Q: What does rev-vdW-DF2 give for an ordered monolayer of the phosphonic acid C12H24F3O3P (R-PO(OH)2 → RPO3H* + ½ H2, R = 12,12,12-trifluorododecyl) on bare Al(111) (4.15 molecules per nm², 2 per cell) (remark: this kind of calculation missed its lab check)?
A: The monolayer thickness (from the uncoated surface's top atom to the molecules', not counting H) is 15.9 Å.

Q: What does transition-state theory on PBEsol with r²SCAN+rVV10's prefactor give for a single Co adatom on one layer of pseudomorphic Re on Ru(0001) (remark: not checked against measurements; the added element's arrangement is assumed)?
A: The rate per path of hopping in the easiest direction (25 °C) is 5e+06 s⁻¹, the rate per path of hopping in the easiest direction (100 °C) is 7.1e+07 s⁻¹, the rate per path of hopping in the easiest direction (250 °C) is 1.5e+09 s⁻¹ and the rate per path of hopping in the easiest direction (400 °C) is 7.9e+09 s⁻¹.